| Compound | Space group | Case | Functional | Total magnetic moment per atom [Bohr magnetons per atom] |
|---|---|---|---|---|
| hafnium iron germanide (HfFe2Ge) | Fm-3m, no. 225 | (110) surface plane, 8.4 Å film | r2SCAN | 1.03 |